| Formula | System | Functional | Remark | ΔE_seg for the lowest-energy segregation site, bulk Rh interstitial reference (negative = attractive) [eV] |
|---|---|---|---|---|
| O at the Σ5 (310)[001] symmetric tilt grain boundary in fcc Rh | one solute atom per 0.91 nm² | r2SCAN meta-GGA | this method missed its lab check | -1.35 |